Calculated properties

formula & space group & case & functional & remark & result & expt. \\
\hline
MgIrZn$_2$ & I$\bar{4}$m2 & - & r2SCAN meta-GGA & - & lattice constant a 3.768 Å; lattice constant c 8.133 Å; density 9.988 g/cm³; mean distance to the nearest neighbour 2.664 Å; shortest distance between two atoms 2.664 Å & - \\
Rb$_2$FeSe$_2$O$_6$ & R$\bar{3}$m & neutral selenium vacancy, supercell of 44 atoms & DFT (PBEsol) & doubtful: the moment doesn't fit the electron count, so bands are partly filled on this k-mesh & net spin moment of the cell 15.21 μB; largest spin moment on one atom 3.660 μB & - \\
Ti$_5$V$_8$ & R$\bar{3}$m & neutral interstitial oxygen atom, supercell of 52 atoms & r2SCAN meta-GGA & - & largest shift of a host atom 0.502 Å & - \\
U$_3$Fe$_2$PtGa$_3$ & P3 & copper substituting for iron (next to 6 Ga and 3 U), 1/6 substitution & DFT (PBEsol) & doubtful & density of states within about 0.4 eV of the Fermi level 1.593 states/eV per atom; spin polarisation near the Fermi level 42.78 %; net spin moment of the cell 10.14 μB; largest spin moment on one atom 1.285 μB & - \\
PdCu$_4$Sb & F$\bar{4}$3m & neutral antisite antimony on the copper sublattice, supercell of 24 atoms & r2SCAN meta-GGA & - & density of states within about 0.4 eV of the Fermi level 0.268 states/eV per atom & - \\
Ca$_2$SCl$_2$ & R$\bar{3}$m & oxygen substituting for sulfur, 1/7 substitution & rev-vdW-DF2 & - & substitution energy -0.69 eV & - \\
FrCuAs & C2/m & (110) surface, 11.9 Å film & r2SCAN meta-GGA & - & mean distance to the nearest neighbour 2.725 Å; distance between the film's outermost nuclei 10.76 Å; shortest distance between two atoms 2.232 Å & - \\
B$_3$NPAs & Cm & - & HSE06 hybrid DFT & doubtful: it includes the strain energy of another functional's geometry & energy of formation -0.12 eV per atom & - \\
LiC$_2$HO$_2$ & P$\bar{1}$ & (110) slab, t$_{film}$ = 8.9 Å & HSE06 hybrid DFT & - & surface energy 0.15 J/m² & - \\
Pb$_2$Si$_7$C & Cm & - & r2SCAN meta-GGA & - & lattice constant a 6.783 Å; lattice constant b 3.915 Å; lattice constant c 16.32 Å; density 4.822 g/cm³; mean distance to the nearest neighbour 2.283 Å; mean distance from Pb to its 4 nearest neighbours 2.522 Å & - \\
Pd3Cu & Pm-3m & - & PET-OMAD-S (machine-learned potential) & without LO-TO splitting & top optical phonon 238 cm⁻¹ & - \\
Ni$_2$Zn$_3$Ge & Fd$\bar{3}$m & platinum substituting for nickel, 1/8 substitution & DFT (PBEsol) & - & density of states within about 0.4 eV of the Fermi level 0.328 states/eV per atom & - \\
MgScIr$_4$Ga$_2$ & P4/mmm & neutral antisite gallium on the magnesium sublattice, supercell of 32 atoms & r2SCAN meta-GGA & - & density of states within about 0.4 eV of the Fermi level 0.155 states/eV per atom & - \\
Hf$_3$RhS$_6$ & R$\bar{3}$ & (11$\bar{2}$0) slab, t$_{film}$ = 12.1 Å & r2SCAN meta-GGA & - & surface energy 0.72 J/m² & - \\
Ti$_5$In$_4$ & - & slab model of the (110) surface, approx. thickness 7 Å, Pb instead of the outermost In & SCAN+rVV10 & - & density of states within about 0.2 eV of the Fermi level 0.967 states/eV per atom & - \\
MgSc$_3$In & Cmcm & (001) slab, t$_{film}$ = 7.0 Å & r2SCAN meta-GGA & - & density of states within about 0.2 eV of the Fermi level 1.216 states/eV per atom & - \\
BiGa$_2$AlN$_4$ & Ama2 & - & HSE12 & - & onset of strong absorption (10 per μm) 2.469 eV; reflectance at 589 nm 26.27 %; refractive index at 589 nm 3.103; extinction coefficient at 589 nm 0.014; refractive index at 193 nm 2.722; extinction coefficient at 193 nm 1.799 & - \\
RhCu$_4$Al$_5$ & P4/m & (110) slab, t$_{film}$ = 18.6 Å & HISS & - & calculated band gap 0.00 eV & - \\
Cs$_2$YbBr$_4$ & I4/mmm & - & PET-OMat-S (machine-learned potential) & - & volume 41.0 Å³ per atom & - \\
tetragonal rutile SnO$_2$ & - & - & DD-r²SCANH & - & calculated widest gap near the Fermi level 3.712 eV; calculated gap between filled and empty levels 3.712 eV & band gap 3.7 eV (rutile, 0 K) \\
Mg$_2$Cd$_3$STe$_4$ & Cm & (010) slab, t$_{film}$ = 6.7 Å & HISS+SOC & - & ionization potential 6.11 eV & - \\
In2Ga13Al9N15P9 & Cm & middle pair & DFT (PBEsol) & doubtful: the cells may differ in a second way, such as a distortion that only some of them made, so their differences needn't come from the stated change & interaction energy of the pair (negative for attraction) -1.373 eV & - \\
RhNi4 & I4/m & (100) surface, 8.4 Å film & HSE06 hybrid DFT & - & calculated band gap 0.00 eV & - \\
B3N2P & I-4m2 & (100) surface, 6.9 Å film & r²SCAN+D3(BJ)-ATM & - & ionization potential 4.57 eV & - \\
Hg$_7$Se$_2$Te$_5$ & Cm & neutral mercury vacancy (site 7 of 7), supercell of 42 atoms & r2SCAN meta-GGA & - & mean outward shift of the defect site's first shell of neighbours -0.285 Å; largest shift of a host atom 0.305 Å & - \\
La2Au4CuGa3 & P-4m2 & Pd substituting for Au (site 3 of 3), 12.5% Pd & r2SCAN meta-GGA & - & density of states within about 0.4 eV of the Fermi level 0.560 states/eV per atom & - \\
LaSnSe & I4/mmm & neutral tin vacancy, supercell of 30 atoms & r2SCAN meta-GGA & - & mean outward shift of the defect site's first shell of neighbours -0.006 Å; largest shift of a host atom 0.084 Å & - \\
TiRu$_5$Al$_4$ & P4/mmm & (110) slab, t$_{film}$ = 8.5 Å & HISS & doubtful: it includes the strain energy of another functional's geometry & surface energy 2.72 J/m² & - \\
Hf$_6$ReW$_2$Pt$_3$ & Cmmm & - & r2SCAN meta-GGA & - & volume 17.9 Å³ per atom & - \\
Ag$_2$CdSiS$_2$Se$_2$ & Fmm2 & phosphorus substituting for sulfur, 1/8 substitution & HSE06 hybrid DFT & - & calculated widest gap near the Fermi level 1.323 eV; calculated gap between filled and empty levels 0.000 eV & - \\
LiTl$_2$GaF$_6$ & P$\bar{3}$m1 & neutral thallium vacancy, supercell of 30 atoms & evGW@r²SCAN & - & calculated gap between filled and empty levels 4.237 eV & - \\
MnPt$_3$Cu & Cmcm & (110) slab, t$_{film}$ = 7.6 Å & SevenNet-0 (machine-learned potential) & not the ground state & surface energy 1.52 J/m² & - \\